[r2SCAN ΔSCF] a-In–Ga–Zn–O with cation ratio In:Ga:Zn = 1:3:2, O atom (neighbours Ga at 1.86 Å (which has 4 O), Zn at 1.97 Å (4 O), In at 2.14 Å (5 O); 2.59 Å from the defect) at an O vacancy holding two H (charge 0; as two H on metals; the missing O was bonded to 1 In, 1 Ga and 2 Zn; nearest metals Zn at 1.7 Å, Ga at 1.9 Å, Zn at 2.3 Å, In at 2.4 Å and Zn at 3.5 Å) (remark: not checked against measurements; a learned potential made the glass): O 1s core-level binding energy shift relative to the O average in the defect-free film = -0.09 eV